Calculated properties

With r2SCAN, we obtain for a Zn atom (bonded to 4 O; 3.13 Å from the defect) at an O vacancy holding one H (charge +1; as H on metal; the missing O was bonded to 1 In and 2 Zn; nearest metals Zn at 1.9 Å, Zn at 2.0 Å, In at 2.3 Å, Zn at 2.8 Å and Zn at 3.1 Å) in a-In–Ga–Zn–O with cation ratio In:Ga:Zn = 5:1:6 (remark: not checked against measurements; a learned potential made the glass; includes a lasting rearrangement of the glass; without the cell's charged background, about 0.2 eV higher per unit of positive charge; with the core hole its sign may differ) an initial-state Zn 1s binding energy relative to the average for zinc in the defect-free film of 0.21 eV and an initial-state contribution to the Zn 1s binding energy shift, referenced to the same atom with no defect present of 0.25 eV.

With HISS, we obtain for interstitial nitrogen (N_{i}) in monoclinic zirconia (total magnetic moment 1 μB for q = +2 and 0 μB for q = +1) (remark: such values missed their lab check) an emission FWHM at 0 K for electron capture in charge state +2 of 0.45 eV.

With DD-r²SCAN, we obtain for titanium substituting for boron (TiB) in zinc-blende boron nitride (total magnetic moment 1 μB for q = 0 and 2 μB for q = -1) (remark: such values missed their lab check) a PL band width W(0 K) for hole capture by the -1 state of 0.60 eV.

With PBEsol, we obtain for molybdenum at the coincidence-lattice interface of rhodium (111) with the tantalum-terminated (0001) face of WC-type TaN (interfacial solute density of one atom per 1.00 nm², 16:13 surface cells in coincidence at 13.9°, TaN side strained by 1.5% and 1.5%) (remark: not checked against measurements; an idealized interface, with no sites tried inside the TaN) a segregation energy at the most stable site, relative to a substitutional site in bulk Rh (negative = favorable segregation) of 0.15 eV.

With ωB97M-V/SMD//B3LYP-D4, we obtain for the aqueous cleavage of the In-N bond of InCl2(H2O)-NHIn(OH)2(H2O) (a cluster model of InN) by H2O2 (keeping its O-O bond) (3 further explicit waters, etchant at 1 mol/L, a path on which the metal first binds the new group) (remark: this method missed its lab check; the metal has fewer neighbors than in many solids, so may react far more easily than its film; the metal may hold too few waters; ωB97M-V's barriers on metals are below measured ones; forms with a further bridge, which can be much lower, were left out) a gas-phase electronic contribution to ΔG‡ at 25 °C of 47.1 kJ/mol, a continuum solvation contribution to ΔG‡ at 25 °C of 19.0 kJ/mol, a ΔZPVE term in ΔG‡ (25 °C) of -5.3 kJ/mol, a finite-temperature enthalpy correction to the Gibbs free energy barrier (without ZPVE) at 25 °C of -1.4 kJ/mol and a ΔG‡ − ΔH‡ at 25 °C (entropic term, −TΔS‡) of 1.9 kJ/mol.

Calculations on the reaction O-SiH3* + Me2NNH2 → O-SiH2(NHNMe2)* + H2 (co-reactant's ligand exchange; following O-H* + SiH3(NiPr2) → O-SiH3* + HNiPr2; the grafted Si is bonded to one O of the surface) on SiO2(101) (α-cristobalite, 4.9 single silanols/nm²) (simulation box cross-sectional area: 1.63 nm2) with transition-state theory on HSE06-D3(BJ)//r²SCAN+rVV10 with a CCSD(T) cluster correction (remark: r2SCAN+rVV10 missed its lab check on barriers) yield a log10 of the rate constant (s⁻¹) for reaction from the adsorbed state at 300 °C of -2.9 and a log10 of the rate constant (s⁻¹) for reaction from the adsorbed state at 400 °C of -0.8.

Calculations on zinc substituting for bismuth (ZnBi) in Aurivillius-phase strontium bismuth tantalate (space group Cmc2_1) with r²SCAN with HSE06 band edges (remark: the carriers may be the host's own; a charge may not be stable; the host's gap is unsure; the carriers probably lie mostly on the host's atoms; this method missed its lab check) yield a transition level ε(3+/2+) measured from the VBM of 0.61 eV and a transition level ε(3+/2+) measured down from the CBM of 3.16 eV.

Calculations on an N atom (bonded to 6 Ti at 2.10 to 2.12 Å; 3.0 Å from the defect's centre; 2.1 Å into the electrode from the electrode's other outer plane) at O on N's site (4.2 Å into the electrode from the electrode's outer plane) in a stack of TiN(001)–amorphous Al2O3–TiN(001) junction with LAK ΔSCF on r²SCAN geometries (remark: atoms' shifts narrowly missed their lab check; one small model of the interface; the stack has a lower, rebuilt form) yield an EB(N 1s, with defect) − EB(N 1s, same atom without defect) of 0.10 eV.

Calculations on a Cl atom (bonded to Al, and to Hf of the surface; one of 2 alike) of intact adsorbed AlCl3 on clean monoclinic HfO2(-111) surface (areal coverage of 0.76 per square nanometer) with PBEsol ΔSCF on r²SCAN+rVV10 geometries (remark: not checked against measurements) yield a Cl 2p3/2 core-electron binding energy shift (ΔCEBE) relative to Cl bound to Al in an isolated AlCl3 molecule of -1.89 eV.

Calculations on the reaction CH3* + H* → CH4(g) (recombinative desorption) at two bonded surface atoms (Ga-CH3 and As-H) on biaxially strained GaAs(110) (−3.0% in plane, otherwise clean) (slab model with a 1.27 nm² lateral cell) with r²SCAN+rVV10 yield a d(C–H) at the TS (bond formed) of 1.59 Å, a R(Ga-C) in the transition-state geometry, bond broken of 2.12 Å, a R(As-H) in the transition-state geometry, bond broken of 1.81 Å and a νi(TS), lower bound of 1099 cm-1.

With r²SCAN on r²SCAN+rVV10 geometries, we obtain for a C atom (in C8H26HfN4; bonded to 3 H and N; one of 8 alike) of reacted Hf(NMe2)4 (turned into C8H26HfN4 (with H2 from the slab, on O)) on hydroxyl-terminated beta-Ga2O3 (010) surface carrying 5.8 OH/nm² at terminal sites and 5.8 OH/nm² at bridging sites (areal coverage of 0.73 per square nanometer) (remark: other products may be lower) a ground-state Bader charge of C of 0.43 e, a C Bader charge (core-hole state, incl. hole charge) of -0.74 e, an adsorbate's uptake of Bader electrons in response to core ionisation (overstates the charge transfer) of 0.10 and a spread of initial-state C 1s binding-energy shifts over like sites (maximum minus minimum) of 0.64 eV.

Calculations on a Ga atom (bonded to 4 O at 1.78 to 1.94 Å) in In-Ga-O in the amorphous phase (In:Ga at. ratio 1:5) (undefected host, quenched structure no. 6) with HSE06 on r²SCAN geometries (remark: such values missed their lab check; a learned potential made the glass; the sign means little, as η is near 1) yield a ⁷¹Ga NMR quadrupolar coupling parameter C_Q of -18.0 MHz.

Calculations on an O atom (bonded to 4 In; 2.92 Å from the defect) at an O vacancy (charge 0; the missing O was bonded to 2 In and 1 Zn; nearest metals In at 1.8 Å, Zn at 2.0 Å, In at 2.1 Å, In at 3.5 Å and Ga at 3.5 Å) in a-In–Ga–Zn–O with cation ratio In:Ga:Zn = 4:2:3 with r2SCAN (remark: such values missed their lab check; a learned potential made the glass) yield a C_Q(¹⁷O) of 1.97 MHz and a ηQ of 0.36.

With r2SCAN, we obtain for tantalum trialuminide (space group I4/mmm) (D022 structure, shear on (001) along [010] at a constant hydrostatic tension of 2 GPa, all other stress components relaxed, stress and strain measured from the hydrostatic state) (remark: past the first instability in r2SCAN) a frequency of the softest non-translational phonon mode in a small supercell under 21% shear strain (negative values denote imaginary modes) of -0.23 THz and a frequency of the softest non-translational phonon mode in a small supercell under 24.5% shear strain (negative values denote imaginary modes) of -1.73 THz.

Calculations on a free-standing 0.23 nm thick (111) film of Pt (space group Fm-3m) (1 atomic layer, 300 K, current along [10-1]) with PBEsol + non-self-consistent spin-orbit coupling (remark: not checked against measurements) yield a ballistic electrical conductance per unit width with a rigid -0.2 eV shift of the Fermi level of 5.54 G₀/nm and a ballistic electrical conductance per unit width with a rigid -0.1 eV shift of the Fermi level of 4.55 G₀/nm.

Calculations on boron substituting for arsenic (BAs) in ordered AlSb0.125As0.875 (space group F-43m) (ordered alloy, 4b site with 4 Al nearest neighbors at an average distance of 2.48 Å, chemical potentials set to those of the pure elements) with rev-vdW-DF2 with HSE06 band edges (remark: not checked against measurements) yield a defect formation energy at mid-gap of 2.87 eV and a favored charge state for the Fermi level at the gap center of -2 e.

With B3LYP-D4/C-PCM, we obtain for the first transition state in the aqueous cleavage of the Si-O bond of Si(OH)2-O in the ring Si(OH)2O(SiH2O)4 (a cluster model of SiO2) by OH⁻ with N(CH3)4⁺ (3 further explicit waters, etchant at 1 mol/L, its parts already together, associative path; at this point: Si-O forms and H transfer) a d(Si–O) for the bond to the leaving group of 1.673 Å, an unsigned wavenumber of the imaginary mode of 167 cm-1, a forming Si–O bond distance of 2.452 Å and a ∠(incoming group···central atom–leaving group) of 175 degrees.

Calculations on interstitial B at the metastable form of the coincidence interface of C54 TiSi2(001) with N-terminated TiN(111) (one solute per 1.38 nm² of interface, 7:19 surface-cell match, rotation angle 4.2°, TiN under -3.1% and -3.6% in-plane strain, a shortest, c longest) with RPBE (remark: not checked against measurements; an idealized interface, with no sites tried inside the TiN; the clean interface may be only metastable) yield a ground-state-site segregation energy from an interstitial site in bulk TiSi2 (negative if energetically favourable) of -1.00 eV.

Calculations on an isolated W atom adsorbed at the B-type ledge of Mg(0001) (triangular microfacet geometry) with PBEsol (remark: the same calculation in r2SCAN+rVV10 missed its lab check on barriers; the adatom is metastable, as it's lower once it enters or rearranges the surface; functionals disagree on its spin) yield an upper-terrace diffusion barrier (hopping) of 0.057 eV, a hop barrier for an adatom attached at the step's foot, moving along the step of 0.100 eV, a step-edge crossing barrier for a downward hop, referenced to the adatom at the upper edge of 0.656 eV, an Ehrlich-Schwoebel (ES) barrier, hopping mechanism, as descent saddle minus terrace saddle of 0.599 eV, a downhill exchange barrier at the step, from the upper edge of 0.020 eV and a saddle-point energy for step descent by exchange relative to the terrace-diffusion saddle point of -0.037 eV.

With ωB97M-V/SMD//B3LYP-D4, we obtain for acid hydrolysis of the Si-O bond of Si(CH2CH2CF3)(OH)2-OSiH3 by H3O⁺ in water (cluster model of a low-k film or silane monolayer) (associative pathway, 3 additional explicit waters, etchant concentration 1 mol/L) (remark: this method missed its lab check; probably too high, as the hydronium must stay beside the bond) a gas-phase electronic contribution to ΔG‡ at 25 °C of 10.5 kJ/mol, a continuum solvation contribution to ΔG‡ at 25 °C of 12.8 kJ/mol, a ΔZPVE term in ΔG‡ (25 °C) of 8.6 kJ/mol, a finite-temperature enthalpy correction to the Gibbs free energy barrier (without ZPVE) at 25 °C of -6.6 kJ/mol and a ΔG‡ − ΔH‡ at 25 °C (entropic term, −TΔS‡) of 71.9 kJ/mol.

Calculations on molybdenum disulfide (space group P6_3/mmc) (2H polytype, [0001] uniaxial tension, all other stress components zero) with r²SCAN+rVV10 yield a σ_true at 1% tensile strain of 0.46 GPa, a σ_true at 2.5% tensile strain of 0.95 GPa, a σ_true at 5% tensile strain of 1.50 GPa, a σ_true at 7.5% tensile strain of 1.72 GPa, a σ_true at 8.8% tensile strain of 1.80 GPa and a σ_true at 10% tensile strain of 1.79 GPa.

Calculations on a regular hafnium–oxygen bond near the interface of HfSiO4 on silicon(001) (1.4 Å into the amorphous HfSiO4 from interface 1, the upper (001) face of Si against HfSiO4, total charge 0, reaction: Hf-O + H2O → Hf-OH + H-O) with r²SCAN+rVV10 + transition-state theory with a kT/h prefactor (remark: one path at one site in one model; the bonds that change differ from those named; not checked against measurements) yield a log10 kf (kf in s⁻¹, ZPE-corrected) at 125 °C of -9.5, a log10 kf (kf in s⁻¹, ZPE-corrected) at 400 °C of -0.1, a log10 of the reverse-reaction rate per second with zero-point vibrational energy correction, 125 °C of 6.1 and a log10 of the reverse-reaction rate per second with zero-point vibrational energy correction, 400 °C of 9.1.

With HISS + transition-state theory with r²SCAN prefactors, we obtain for interstitial H in a non-crystalline In-Ga-Sn mixed oxide (In:Ga:Sn = 4:1:1 by moles of metal) (mean across samples) (remark: a learned potential made the glass; the activation energy is too high, to judge by measurements on In-Ga-Zn oxides) a base-10 logarithm of the defect diffusivity in cm²/s at 100 °C in the +1 charge state of -20.7, a base-10 logarithm of the defect diffusivity in cm²/s at 200 °C in the +1 charge state of -16.6, a base-10 logarithm of the defect diffusivity in cm²/s at 300 °C in the +1 charge state of -14.0 and a base-10 logarithm of the defect diffusivity in cm²/s at 400 °C in the +1 charge state of -12.1.

With HSE06 on r²SCAN geometries, we obtain for an O atom (bonded to 1 In and 2 Ga at 1.88 to 2.11 Å) in In-Ga-O in the amorphous phase (In:Ga at. ratio 2:1) (undefected host, quenched structure no. 6) (remark: such values missed their lab check; a learned potential made the glass) a C_Q(¹⁷O) of 5.53 MHz.

Calculations on Al-site Ta at the [1-10] symmetric tilt Σ3 (111) grain boundary in CsCl-type IrAl (one segregated atom for every 0.62 nm² of boundary) with PBEsol (remark: not checked against measurements) yield a solute segregation energy to the energetically preferred site from a substitutional site in bulk IrAl (negative if bound) of -2.18 eV.

With r2SCAN, we obtain for hafnium substituting for germanium (HfGe) in hexagonal germanium dioxide (charge 0, atom: Ge with 4 O at 1.73 to 1.76 Å, 3.3 Å from the defect) a ground-state Bader charge of Ge of 2.51 e and a Ge Bader charge variation ΔQ with respect to the perfect lattice of -0.01 e.

With r2SCAN, we obtain for a Ga atom (with a share of the trapped electrons; neighbours O at 1.87, 1.88 and 1.91 Å; nearest metal In at 2.73 Å; 2.6 Å from the defect) at interstitial H (charge -1; as a hydroxyl; nearest metals Ga at 2.6 Å, In at 2.7 Å, In at 2.7 Å, Zn at 2.8 Å and Zn at 2.8 Å) in a-In–Ga–Zn–O with cation ratio In:Ga:Zn = 3:1:2 (remark: a learned potential made the glass; metals trap two of the electrons, and in HSE06 such forms are almost never as stable as charge +1; includes a lasting rearrangement of the glass) an increase in s-electron count within the atomic sphere relative to the same atom without the defect of 0.10.

With PBEsol on HSE06 geometries, we obtain for Mo on Al's site in alpha-Al2O3 (space group R-3c) (charge -1, spin 1, about C3 symmetry, nucleus: Al with 6 O at 1.88 to 2.00 Å, 2.53 Å from the atom with the most spin) (remark: the isotropic part lacks core polarization) a ²⁷Al isotropic hyperfine coupling constant of -13.0 MHz and a ²⁷Al dipolar hyperfine coupling b (A∥ = a_iso + 2b) of 0.32 MHz.

Calculations on gaseous HfCl4(PMe3) (name: tetrachloro(trimethylphosphine)hafnium) with G0W0@ωB97X-D3(BJ)//ωB97X-D3(BJ) (remark: not checked against measurements) yield a binding energy of occupied level 13, counted from the highest, with levels of like energy grouped of 18.7 eV, a binding energy of occupied level 14, counted from the highest, with levels of like energy grouped of 23.3 eV, a binding energy of occupied level 15, counted from the highest, with levels of like energy grouped of 24.1 eV, a binding energy of occupied level 16, counted from the highest, with levels of like energy grouped of 24.7 eV and a binding energy of occupied level 17, counted from the highest, with levels of like energy grouped of 24.9 eV.

With r²SCAN+rVV10, we obtain for the etch reaction GaF3(s) + 2 Htfac(g) → GaF(tfac)2(g) + 2 HF(g) (tfac = trifluoroacetylacetonate) of bulk crystalline GaF3 (space group R-3c) an overall energy of reaction per atom etched of 1.86 eV.

Calculations on the magnesium-vacancy pair (MgIn–VIn) in bixbyite indium oxide (space group Ia-3) (6-fold O-coordinated In site (mean distance 2.18 Å) and 6-fold O-coordinated In site (mean distance 2.19 Å), total magnetic moment 4 μB for q = +2 and 3 μB for q = +1) with r2SCAN (remark: the same atoms are lower as another defect; one charge would lose its carrier to a band; from an extrapolated curve; such barriers missed their lab check, and real ones can be far lower) yield a classical thermal barrier for electron capture from the 1D configuration-coordinate model, starting charge state +2 of 0.92 eV and a Marcus barrier height for electron trapping at the defect with charge +2 of 1.42 eV.

With r2SCAN, we obtain for an In atom (bonded to 5 O; 3.04 Å from the defect) at an O vacancy (charge +2; the missing O was bonded to 2 In and 1 Zn; nearest metals Zn at 2.4 Å, Zn at 2.6 Å, In at 2.7 Å, In at 3.0 Å and In at 3.1 Å) in amorphous In-Ga-Zn oxide (In:Ga:Zn = 2:1:3) (remark: not checked against measurements; a learned potential made the glass; without the cell's charged background, about 0.2 eV higher per unit of positive charge; with the core hole its sign may differ) an initial-state In 1s binding energy relative to the average for indium in the defect-free film of 0.17 eV and an initial-state contribution to the In 1s binding energy shift, referenced to the same atom with no defect present of 0.05 eV.